First-principles data

Crystal, Case, Method, Remark, Result
amorphous InGaZnO_x (In/Ga/Zn molar ratio 3/1/1), metal atom (of those within 4 Å) whose 1s level changes most at an O vacancy (charge +2), r²SCAN, such values missed their lab check; a learned potential made the glass; some sites include a lasting rearrangement of the glass, "magnitude of the ⁶⁷Zn quadrupole coupling constant C_Q, averaged over 8 sites where the metal is Zn 41.4 MHz; lowest absolute value of C_Q(⁶⁷Zn) across 8 Zn-occupied sites 21.9 MHz; ⁶⁷Zn NMR quadrupolar coupling magnitude abs(C_Q), highest of 8 Zn sites 51.6 MHz; ⁶⁷Zn NQCC (C_Q) magnitude scatter (1σ, N = 8 Zn sites) 10.5 MHz; mean abs(C_Q) of ⁶⁷Zn over 3 sites coordinated by 3 O 47.6 MHz; mean abs(C_Q) of ⁶⁷Zn over 5 sites coordinated by 4 O 37.7 MHz"
amorphous In-Zn oxide (In:Zn = 1:2), metal with a share of the trapped electrons at an O vacancy (charge 0), r²SCAN, such values missed their lab check; a learned potential made the glass; some sites may ionize in a larger cell; some sites aren't minima in HSE06; some sites include a lasting rearrangement of the glass, "magnitude of the ⁶⁷Zn quadrupole coupling constant C_Q, averaged over 23 sites where the metal is Zn 24.0 MHz; lowest absolute value of C_Q(⁶⁷Zn) across 23 Zn-occupied sites 6.2 MHz; ⁶⁷Zn NMR quadrupolar coupling magnitude abs(C_Q), highest of 23 Zn sites 54.8 MHz; ⁶⁷Zn NQCC (C_Q) magnitude scatter (1σ, N = 23 Zn sites) 14.1 MHz; mean abs(C_Q) of ⁶⁷Zn over 3 sites coordinated by 2 O 41.2 MHz; mean abs(C_Q) of ⁶⁷Zn over 19 sites coordinated by 3 O 20.8 MHz"
amorphous InGaZnO4 (cooled at 270 K/ps), metal atom (of those within 4 Å) whose 1s level changes most at an O vacancy (charge +2), HSE06 on r²SCAN geometries, such values missed their lab check; a learned potential made the glass; some sites include a lasting rearrangement of the glass, "magnitude of the ⁶⁷Zn quadrupole coupling constant C_Q, averaged over 12 sites where the metal is Zn 39.9 MHz; lowest absolute value of C_Q(⁶⁷Zn) across 12 Zn-occupied sites 15.4 MHz; ⁶⁷Zn NMR quadrupolar coupling magnitude abs(C_Q), highest of 12 Zn sites 60.0 MHz; ⁶⁷Zn NQCC (C_Q) magnitude scatter (1σ, N = 12 Zn sites) 14.6 MHz; mean abs(C_Q) of ⁶⁷Zn over 7 sites coordinated by 4 O 30.2 MHz"
amorphous InGaZnO_x (In/Ga/Zn molar ratio 5/1/6), nearest metal to an H on metal at an O vacancy holding one H (charge +1), r²SCAN, such values missed their lab check; a learned potential made the glass; some sites include a lasting rearrangement of the glass, "magnitude of the ⁶⁷Zn quadrupole coupling constant C_Q, averaged over 8 sites where the metal is Zn 16.8 MHz; lowest absolute value of C_Q(⁶⁷Zn) across 8 Zn-occupied sites 10.3 MHz; ⁶⁷Zn NMR quadrupolar coupling magnitude abs(C_Q), highest of 8 Zn sites 25.6 MHz; ⁶⁷Zn NQCC (C_Q) magnitude scatter (1σ, N = 8 Zn sites) 5.0 MHz"